Calculated properties

güggenite (MgCu2O3), N substituting for O (4-fold site), substituted fraction x = 1/24 / r²SCAN+rVV10 / density of electronic states g(E) within roughly 0.4 eV on either side of the Fermi level 0.323 states/eV per atom
K2NiF4-type Sr2VO4, In substituting for vanadium, substituted fraction x = 1/5 / vdW-DF2 / density of electronic states g(E) within roughly 0.4 eV on either side of the Fermi level 0.250 states/eV per atom / spin polarization ratio near the Fermi energy 71.87 % / net spin magnetization integrated over the cell 2.981 μ_B / largest atomic spin magnetic moment 0.682 μ_B